ordered Zr0.2Ti0.8N (Immm) by r²SCAN => E_form -1.94 eV/atom